DFT results

When an O atom (bonded to 2 In and 2 Zn at 1.89 to 2.38 Å) in amorphous InGaZnO4 of low density (5.53 g/cm³) (defect-free, quenched sample 1) is calculated with LAK on r²SCAN geometries (remark: such values missed their lab check; a learned potential made the glass; the sign means little, as η is near 1), the electric quadrupole coupling constant C_Q of the O-17 nucleus is -2.01 MHz.